Simulation summary

A neutral P-on-In antisite (site 1 of 3) in AlIn7P8 (Fmm2, no. 42) (vs. pure elements, 32 atoms/cell) was studied in AM05 (remark: doubtful: it includes the strain energy of another functional's geometry), where its formation energy equals 2.16 eV.
Within TM, a neutral Se vacancy defect (site 1 of 4) in Hf3Se4Te2 (P3m1, no. 156) (vs. pure elements, 36 atoms/cell) (remark: doubtful: it includes the strain energy of another functional's geometry) is found to have a formation energy of 4.27 eV.
Within GGA-PBEsol, a neutral Ga vacancy defect (next to 2 As and 2 P) in AsGa2In5P6 (P1, no. 1) (vs. pure elements, 28 atoms/cell) is found to have a formation energy of 3.60 eV.
Within TM, neutral interstitial Ge in AcGeMoO6 (P312, no. 149) (vs. pure elements, 27 atoms/cell) (remark: doubtful: it includes the strain energy of another functional's geometry) is found to have a formation energy of 2.17 eV.